DFT results

Crystal; Space group; System; Theory; Remark; Result; experiment
Li2PbSrH6; P4/mmm; -; PBE; doubtful; directionally averaged hole effective mass (harmonic mean) 0.506 m_e; -
ScGa2AlO6; Cm; +1.5% biaxial strain in the (001) plane; MACE-MPA-0 (machine-learned potential); -; "E_strain 4.864 meV atom⁻¹; average in-plane stress (tensile positive) 4.599 GPa"; -
ZrMoN2; P-3m1; uniaxial [0001] strain of +2%, laterally clamped; PBE; -; N(E) within ~0.2 eV of E_F 0.301 states/eV per atom; -
In6P5As; P3m1; -; HSE06@PBE; -; calculated electronic band gap 0.80 eV; -
CuPt-ordered InGaSb2; R3m; -; PBE; -; "density ρ 5.341 g/cc; average distance from each atom to its closest neighbor 2.741 angstrom; cell parameter a 4.545 angstrom; cell length c 22.32 angstrom; mean distance between the antimony site and the 4 closest atoms 2.787 angstrom"; -
HfTi3Si4; Pm; -; PBE; -; "smallest first-neighbour distance of silicon 2.412 angstrom; longest center-to-vertex distance in the Si coordination polyhedron 2.857 angstrom"; -
chalcopyrite MgSiN2; I-42d; -; PBE; -; "cell parameter a 4.623 angstrom; cell length c 8.078 angstrom; density ρ 3.093 g/cc; average distance from each atom to its closest neighbor 1.849 angstrom; smallest first-neighbour distance of silicon 1.763 angstrom; longest center-to-vertex distance in the Si coordination polyhedron 1.763 angstrom"; MgSiN2 (Pna21): density 3140 kg/m³ (ceramic, 300 K)
CoCu3Al3; Imm2; -; PBEsol; -; average volume per atom 12.4 A^3/atom; -
marcasite-type RuAs2; Pnnm; +3% biaxial strain in the (001) plane, other dimensions held; PBE; without LO-TO splitting; top zone-centre optical mode 263 cm-1; -
CaMgAsCl; Pmm2; -; PBE; -; softest optical mode frequency at q = 0 (negative if unstable) 64.81 cm-1; -
Pb2CdI6; P3m1; -; r²SCAN; doubtful: it includes the strain energy of another functional's geometry; formation enthalpy -0.90 eV atom⁻¹; -
Si; C2/m; (001) in-plane biaxial strain of -0.8%; r²SCAN; -; "E_strain 1.440 meV atom⁻¹; average in-plane stress (tensile positive) -1.388 GPa"; -